{"formula": "AuCuO", "sg": "Cmme", "case": "Zn atom occupying an Au lattice site, 1/8 substitution", "xc": "LDA", "remark": "doubtful", "lattice parameter along the a axis [Å]": 5.716, "b [Å]": 7.124, "c [Å]": 4.198, "per-atom volume change ΔV/V0 [%]": -2.158}
{"formula": "HfNbO4", "sg": "P-4m2", "xc": "PBEsol", "lattice parameter along the a axis [Å]": 3.543, "c [Å]": 5.037, "calculated density [g/cm³]": 8.810, "mean nearest-neighbour (NN) spacing [Å]": 2.048, "average distance from Hf to its 4 nearest neighbors [Å]": 2.058}
{"formula": "Au2PbP2", "sg": "Cmcm", "case": "Al atom occupying a Pb lattice site, 25% Al substitution", "xc": "PBE", "lattice parameter along the a axis [Å]": 3.277, "b [Å]": 11.46, "c [Å]": 11.38, "average distance from the dopant site to its 9 nearest neighbors [Å]": 3.154, "per-atom volume change ΔV/V0 [%]": -1.396}
{"formula": "NbTi3Si4", "sg": "Pmmm", "case": "Hf substituting for Ti (site 1 of 3), under +1% of biaxial strain in the (001) plane (on the ordered crystal's own axes), 8.33% Hf", "xc": "PBEsol", "lattice parameter along the a axis [Å]": 3.584, "b [Å]": 4.355, "c [Å]": 7.554, "average distance from the dopant site to its 12 nearest neighbors [Å]": 2.821, "per-atom volume change ΔV/V0 [%]": 0.660}